Simulation summary

Within hybrid DFT (HSE06), Si self-diffusion along the Σ5 (310)[001] symmetric tilt grain boundary in diamond-cubic Si (with charge 0) (remark: not checked against measurements) is found to have a Si self-interstitial formation energy of 2.87 eV.